LDA gives MgCaO4 (P2_1/c, No. 14) (remark: doubtful: it includes the strain energy of another functional's geometry) a mixing energy relative to MgO2 and CaO2 in the Pa-3 structure of 17.47 meV/atom.